CdPa<sub>2</sub>O<sub>6</sub> (Immm)
functional: DFT (r2SCAN)
average Bader charge of Cd: 1.42 e
average Bader charge of Pa: 2.99 e
average Bader charge of O: -1.23 e

Na4RuN3 (Cc)
functional: DFT (r2SCAN)
average Bader charge of Na: 0.84 e
average Bader charge of Ru: 0.84 e
average Bader charge of N: -1.40 e

triclinic RbNbO<sub>3</sub>
functional: DFT (r2SCAN)
average Bader charge of Rb: 0.88 e
average Bader charge of Nb: 2.79 e
average Bader charge of O: -1.22 e

Sc<sub>6</sub>Ru<sub>7</sub>Al<sub>16</sub> (Fm-3m)
functional: DFT (r2SCAN)
average Bader charge of Sc: 1.45 e
average Bader charge of Ru: -4.47 e
average Bader charge of Al: 1.41 e

Si(NH<sub>3</sub>)<sub>2</sub>F<sub>4</sub>·2NH<sub>3</sub> (Cmce)
functional: r2SCAN+rVV10
average Bader charge of Si: 3.36 e
average Bader charge of N: -1.29 e
average Bader charge of H: 0.44 e
average Bader charge of F: -0.88 e

Sc<sub>6</sub>RhPd<sub>5</sub> (Cmmm)
functional: DFT (r2SCAN)
average Bader charge of Sc: 1.59 e
average Bader charge of Rh: -1.78 e
average Bader charge of Pd: -1.56 e

Ce<sub>4</sub>CNH<sub>2</sub> (P2/m)
functional: DFT (r2SCAN)
average Bader charge of Ce: 1.30 e
average Bader charge of C: -1.95 e
average Bader charge of N: -1.78 e
average Bader charge of H: -0.75 e

CaYNi<sub>4</sub> (F-43m)
functional: DFT (r2SCAN)
average Bader charge of Ca: 1.22 e
average Bader charge of Y: 1.51 e
average Bader charge of Ni: -0.68 e

CsAgBaBr<sub>4</sub> (P2<sub>1</sub>/m)
functional: r2SCAN+rVV10
average Bader charge of Cs: 0.86 e
average Bader charge of Ag: 0.39 e
average Bader charge of Ba: 1.56 e
average Bader charge of Br: -0.70 e

LaPd<sub>2</sub>Zn<sub>9</sub> (I4<sub>1</sub>/amd)
functional: DFT (r2SCAN)
average Bader charge of La: 1.49 e
average Bader charge of Pd: -0.83 e
average Bader charge of Zn: 0.02 e

MnHf<sub>3</sub>Te<sub>8</sub> (R-3m)
functional: r2SCAN+rVV10
average Bader charge of Mn: 0.92 e
average Bader charge of Hf: 1.81 e
average Bader charge of Te: -0.79 e

Cs<sub>2</sub>CaSnBr<sub>6</sub> (Fm-3m)
functional: r2SCAN+rVV10
average Bader charge of Cs: 0.88 e
average Bader charge of Ca: 1.54 e
average Bader charge of Sn: 1.24 e
average Bader charge of Br: -0.76 e

Zn<sub>3</sub>MnO<sub>4</sub> (I-42m)
functional: r2SCAN+U
average Bader charge of Zn: 1.27 e
average Bader charge of Mn: 1.45 e
average Bader charge of O: -1.31 e

Lu<sub>2</sub>TiO<sub>5</sub> (C2/c)
functional: DFT (r2SCAN)
average Bader charge of Lu: 2.19 e
average Bader charge of Ti: 2.37 e
average Bader charge of O: -1.35 e

Sc2AgIn3 (Pmm2)
functional: DFT (r2SCAN)
average Bader charge of Sc: 1.36 e
average Bader charge of Ag: -0.76 e
average Bader charge of In: -0.65 e

Mg<sub>17</sub>PtAl<sub>11</sub> (Cm)
functional: DFT (r2SCAN)
average Bader charge of Mg: 1.40 e
average Bader charge of Pt: -4.45 e
average Bader charge of Al: -1.76 e

Ti<sub>2</sub>CuIn (I4/mmm)
functional: DFT (r2SCAN)
average Bader charge of Ti: 0.70 e
average Bader charge of Cu: -0.64 e
average Bader charge of In: -0.76 e

SrCu2In5 (Immm)
functional: DFT (r2SCAN)
average Bader charge of Sr: 1.40 e
average Bader charge of Cu: -0.50 e
average Bader charge of In: -0.08 e

Rb<sub>3</sub>NaNp<sub>2</sub>Se<sub>6</sub> (C2/m)
functional: r2SCAN+rVV10
average Bader charge of Rb: 0.79 e
average Bader charge of Na: 0.86 e
average Bader charge of Np: 1.94 e
average Bader charge of Se: -1.18 e

CaLaAgSi3 (Fmmm)
functional: DFT (r2SCAN)
average Bader charge of Ca: 1.42 e
average Bader charge of La: 1.46 e
average Bader charge of Ag: -0.82 e
average Bader charge of Si: -0.69 e

Sr<sub>2</sub>BiSnSe<sub>5</sub> (Cmc2<sub>1</sub>)
functional: r2SCAN+rVV10
average Bader charge of Sr: 1.55 e
average Bader charge of Bi: 1.08 e
average Bader charge of Sn: 1.03 e
average Bader charge of Se: -1.04 e

TlSc<sub>2</sub>PuO<sub>8</sub> (Cmmm)
functional: DFT (r2SCAN)
average Bader charge of Tl: 1.69 e
average Bader charge of Sc: 2.15 e
average Bader charge of Pu: 2.79 e
average Bader charge of O: -1.10 e

La12Co5Pd (C2/m)
functional: r2SCAN+rVV10
average Bader charge of La: 0.77 e
average Bader charge of Co: -1.53 e
average Bader charge of Pd: -1.56 e

Rb<sub>6</sub>SeI<sub>2</sub>Br<sub>2</sub> (C2/m)
functional: r2SCAN+rVV10
average Bader charge of Rb: 0.81 e
average Bader charge of Se: -1.51 e
average Bader charge of I: -0.84 e
average Bader charge of Br: -0.85 e

Sc<sub>5</sub>Mg<sub>2</sub>Pd<sub>2</sub>Ga (P4/mbm)
functional: DFT (r2SCAN)
average Bader charge of Sc: 1.35 e
average Bader charge of Mg: 0.59 e
average Bader charge of Pd: -2.81 e
average Bader charge of Ga: -2.33 e

HfMoAl (Pnma)
functional: DFT (r2SCAN)
average Bader charge of Hf: 1.20 e
average Bader charge of Mo: -1.01 e
average Bader charge of Al: -0.20 e

LaSc<sub>2</sub>Te<sub>4</sub> (Cmcm)
functional: r2SCAN+rVV10
average Bader charge of La: 1.69 e
average Bader charge of Sc: 1.63 e
average Bader charge of Te: -1.24 e

CoRuRh<sub>2</sub>Ir<sub>4</sub> (P2/m)
functional: DFT (r2SCAN)
average Bader charge of Co: 0.46 e
average Bader charge of Ru: 0.17 e
average Bader charge of Rh: 0.07 e
average Bader charge of Ir: -0.19 e

MnIr<sub>3</sub> (P6<sub>3</sub>/mmc)
functional: DFT (r2SCAN)
average Bader charge of Mn: 0.99 e
average Bader charge of Ir: -0.33 e

Ac4Ni3FeO12 (P-1)
functional: r2SCAN+U
average Bader charge of Ni: 1.42 e
average Bader charge of Fe: 1.93 e
average Bader charge of Ac: 2.29 e
average Bader charge of O: -1.28 e

CoRh2 (P4/nmm)
functional: DFT (r2SCAN)
average Bader charge of Co: 0.19 e
average Bader charge of Rh: -0.09 e

Y<sub>3</sub>SbSe<sub>6</sub> (Cmc2<sub>1</sub>)
functional: r2SCAN+rVV10
average Bader charge of Y: 1.97 e
average Bader charge of Sb: 1.00 e
average Bader charge of Se: -1.15 e